- amorphous In-Ga-Zn oxide (In:Ga:Zn = 10:1:1), Zn atom (neighbours O at 1.91, 1.98, 2.00 and 2.10 Å; nearest metal In at 3.00 Å), defect-free, quenched sample 7: r²SCAN (remark: not checked against measurements; a learned potential made the glass) initial-state Zn 1s core-level binding energy shift relative to the Zn average in the defect-free film 0.04 eV
- amorphous InZnO_x (In/Zn = 1/5), Zn atom (bonded to 4 O; 2.32 Å from the defect) at two interstitial H from a split H2 (charge 0; as one H on metal and a hydroxyl; the metals nearest to either H are Zn at 1.7 Å, Zn at 1.7 Å, Zn at 2.3 Å, Zn at 2.4 Å and Zn at 2.6 Å): r²SCAN (remark: not checked against measurements; a learned potential made the glass; with the core hole its sign may differ) initial-state Zn 1s core-level binding energy shift relative to the Zn average in the defect-free film 0.00 eV, Zn 1s binding energy shift in the initial-state approximation, relative to the same atom without the defect 0.41 eV
- amorphous oxide with a metal composition of In:Ga:Zn = 5:1:6, Zn atom (bonded to 5 O; 2.80 Å from the defect) at an O vacancy holding one H (charge +1; as H on metal; the missing O was bonded to 1 In and 2 Zn; nearest metals Zn at 1.9 Å, Zn at 2.0 Å, In at 2.3 Å, Zn at 2.8 Å and Zn at 3.1 Å): r²SCAN (remark: not checked against measurements; a learned potential made the glass; includes a lasting rearrangement of the glass; without the cell's charged background, about 0.2 eV higher per unit of positive charge; with the core hole its sign may differ) initial-state Zn 1s core-level binding energy shift relative to the Zn average in the defect-free film 0.02 eV, Zn 1s binding energy shift in the initial-state approximation, relative to the same atom without the defect -0.07 eV
- low-density amorphous InGaZnO4 (5.24 g/cm³), Zn atom (bonded to 3 O and 1 H; to 4 O without the defect; 1.69 Å from the defect) at an O vacancy with one H 2.4 Å away (charge -1; as H on metal; the missing O was bonded to 1 Ga and 2 Zn; the metals nearest to the vacant site are Zn at 1.5 Å, Ga at 1.6 Å, Zn at 1.6 Å, Zn at 3.5 Å and Ga at 3.6 Å): r²SCAN (remark: not checked against measurements; a learned potential made the glass; metals trap two of the electrons, and in HSE06 such forms are almost never as stable as charge +1; without the cell's charged background, about 0.2 eV higher per unit of positive charge; with the core hole its sign may differ) initial-state Zn 1s core-level binding energy shift relative to the Zn average in the defect-free film 0.02 eV, Zn 1s binding energy shift in the initial-state approximation, relative to the same atom without the defect 0.10 eV